Calculated properties

Q: What does r2SCAN+rVV10//rev-vdW-DF2 give for the dissociation step N2* → 2N* on the Si-terminated t-WSi2(112) surface (remark: not checked against measurements)?
A: The energy of reaction with all species adsorbed separately is -1.94 eV.

Task: estimate the rev-vdW-DF2 result for SiH2Cl2(ads) on CoSi2(111) with Si termination.
Answer: d(Cl–Si) in the adsorbate 2.06 Å and d(Si–H) in the adsorbate 1.48 Å

Task: estimate the r2SCAN result for Cl at the Σ7 (321)[-111] STGB of bcc Mo (one solute atom per 0.93 nm²) (remark: not checked against measurements).
Answer: E_seg^FS (substitutional site in bulk Mo → as-cleaved surface site, negative = bound) -6.14 eV

Q: What does rev-vdW-DF2 give for MoOCl3 adsorbed on the Si-terminated (10-11) surface of hexagonal MoSi2 (remark: some starts fell apart, so it may be short-lived)?
A: The d_min(Mo–Si), adsorbate Mo to surface Si is 2.44 Å, the nearest-neighbour distance from adsorbate Mo to surface Mo is 2.68 Å, the d_min(Cl–Si), adsorbate Cl to surface Si is 2.21 Å, the d_min(O–Si), adsorbate O to surface Si is 1.72 Å, the d_min(O–Mo), adsorbate O to surface Mo is 2.12 Å and the r_max(Mo–Cl), adsorbate-internal bonds is 2.60 Å.

Q: What does r2SCAN give for a Zn atom (bonded to 4 O; 3.74 Å from the defect) at an O vacancy holding two H (charge +2; as one H on metal and a hydroxyl; the missing O was bonded to 3 In and 1 Zn; nearest metals In at 2.1 Å, In at 2.1 Å, In at 2.6 Å, Zn at 2.7 Å and Ga at 3.2 Å) in amorphous InGaZnO4 (cooled at 3 K/ps) (remark: not checked against measurements; a learned potential made the glass; without the cell's charged background, about 0.2 eV higher per unit of positive charge; with the core hole its sign may differ)?
A: The initial-state Zn 1s core-level binding energy shift relative to the Zn average in the defect-free film is -0.02 eV and the Zn 1s binding energy shift without final-state effects, relative to the same atom in the absence of the defect is 0.18 eV.

Q: What does r2SCAN give for Ta migration by the interstitial mechanism in diamond-cubic Ge (Fd-3m) (path: the lowest for long-range travel, charge +1) (remark: this method missed its lab check)?
A: The migration volume (positive if pressure raises the barrier) is 16.2 Å3, the strain derivative of the migration barrier for biaxial strain in the (001) plane (tensile positive), minimum over orientations is -116 meV/%, the maximum ∂E_m/∂ε_biax over orientations, (001) plane, tensile strain positive is -84 meV/%, the min. dE_m/dε over orientations (uniaxial stress ∥ [110], tensile ε > 0) is -105 meV/% and the (∂E_m/∂ε)_max over orientations, uniaxial stress along [110], tension positive is -9 meV/%.

Q: What does binary-encounter-Bethe (BEB) theory on Hartree-Fock orbitals with an ωB97M-V threshold give for gaseous Ti(NCO)(OMe)3 (name: (isocyanato)trimethoxotitanium) (remark: not checked against measurements; Hartree-Fock's electronic state may differ from DFT's)?
A: The maximum total EI cross section is 19.5 Å² and the position of the maximum in the electron ionisation cross-section is 90 eV.

Task: estimate the harmonic free energies on optB88-vdW//rev-vdW-DF2 result for the Si-terminated ZrSi2(021) surface with an adsorbed layer of atomic nitrogen (lattice constants c < a < b) (0.92 nm² cell) (remark: not checked against measurements; rough, and ignores reactions; a lower bound, as no denser layer was counted).
Answer: θ_eq at 200 °C and 10 Pa N2 18.6 per nm², θ_eq at 300 °C and 10 Pa N2 18.6 per nm² and θ_eq at 400 °C and 10 Pa N2 18.6 per nm²

Task: estimate the r2SCAN + Landauer transport result for the Σ43 (335)[1-10] symmetric tilt grain boundary in bcc Ta (remark: this method missed its lab check; a lower structure may exist; may depend on the cell's size).
Answer: specific resistance (resistance × area) 0.559 fΩ m², electron reflection coefficient R (mean) 49.0 % and Landauer G/A 0.8769 ×10¹⁵ S/m²

Q: What does r2SCAN give for a Zn atom (with a share of the trapped electrons; neighbours O at 1.98, 1.98 and 2.01 Å; nearest metal In at 2.62 Å; 5.42 Å from the defect) at interstitial H (charge -1; as a hydroxyl; nearest metals In at 2.6 Å, In at 2.8 Å, In at 2.9 Å, Ga at 3.0 Å and In at 3.1 Å) in amorphous In-Ga-Zn-O (In:Ga:Zn = 2:2:1) (remark: a learned potential made the glass; the structure isn't a minimum in HSE06; metals trap two of the electrons, and in HSE06 such forms are almost never as stable as charge +1; includes a lasting rearrangement of the glass)?
A: The change in s-orbital occupation in the atomic sphere relative to the same atom in the defect-free structure is 0.05.

Q: What does r2SCAN+rVV10//rev-vdW-DF2 give for the MoO(OH)Cl2* + H* -> MoOCl2* + H2O* step on the Si-terminated Mo3Si(110) slab (remark: this method puts whole depositions too far uphill)?
A: The energy of reaction with all species adsorbed separately is 0.35 eV.

Task: estimate the r2SCAN+rVV10 result for SiF4 on am-SiO2 with a surface OH concentration of 4.1×10¹⁴ cm⁻² (coverage 0.69 per nm², intact) (remark: one small patch, and a learned potential made the glass; the surface is metastable, as it has a lower form).
Answer: shortest nonbonded Si···O distance between adsorbate Si and surface O 3.05 Å and largest Si-F bond length change, adsorbed minus free molecule 0.012 Å